DFT results

compound; system; functional; remark; quadrupole coupling C_Q of ⁶⁷Zn [MHz]
amorphous form of InGaZnO4; "Zn atom (bonded to 4 O; 2.51 Å from the defect) at interstitial H (charge +1; as a hydroxyl; nearest metals Zn at 2.3 Å, Zn at 2.4 Å, Zn at 2.5 Å, In at 2.5 Å and In at 2.7 Å)"; LAK on r2SCAN geometries; "such values missed their lab check; a learned potential made the glass; the sign means little, as η is near 1"; 15.8